DFT results

Calculations on Br8 Cd2 Cs3 Rb1 (space group P-3m1) with r2SCAN+rVV10 shifted to the HSE06 gap yield a long-wavelength limit of the optical refractive index n∞ of 1.68, an electronic contribution to the dielectric constant of 2.84, a n(589 nm) of 1.72, an optical birefringence (λ → ∞) of 0.056, an optical anisotropy Δn (589 nm) of 0.061 and an Abbe number (νd) of 31.
Calculations on Ga1 Rh2 Y2 (space group Immm) with DFT (r2SCAN) yield an Y 4d orbital occupancy per atom of 1.9, an EF-referenced center of mass of the occupied Y 4d partial DOS of -2.44 eV, a Rh 4d orbital occupancy per atom of 8.4, an EF-referenced center of mass of the occupied Rh 4d partial DOS of -2.57 eV, a Ga 4s orbital occupancy per atom of 1.2 and an EF-referenced center of mass of the occupied Ga 4s partial DOS of -7.07 eV.
Calculations on CoNi5Pt2 (space group I4/mmm) with DFT (r2SCAN) yield an absorption cross section per particle volume (C_abs/V) for a small sphere immersed in water, 400 to 700 nm of 14 μm²/μm³ and an absorption cross section per particle volume (C_abs/V) for a small sphere immersed in water, 700 to 1350 nm of 3.0 μm²/μm³.
Calculations on Ir6 W1 Zr1 (space group P-6m2) with DFT (r2SCAN) yield a ρλ product along the least favorable axis of 14.7 ×10⁻¹⁶ Ω m².
With r2SCAN+rVV10, we obtain for Cl10 O1 Rb4 Ru2 (space group I4/mmm) an energy offset between the first and second valence bands of 0.00 eV.
Calculations on LiBa4Pu3O12 (space group C2/m) with DFT (r2SCAN) yield a modulus of the Pu atomic spin moment with SO coupling of 2.50 Bohr magnetons and a net spin magnetic moment including spin–orbit interaction of 2.85 μB per formula unit.
With DFT (r2SCAN), we obtain for WMo2 (space group Fmmm) a PDOS(EF) of tungsten 5d orbitals per eV per atom of W of 0.36 and a PDOS(EF) of molybdenum 4d orbitals per eV per atom of Mo of 0.45.
Calculations on Hf4 Ir3 Ni1 (space group I4/mmm) with DFT (r2SCAN) yield a cohesive energy with SOC of 6.82 eV per atom.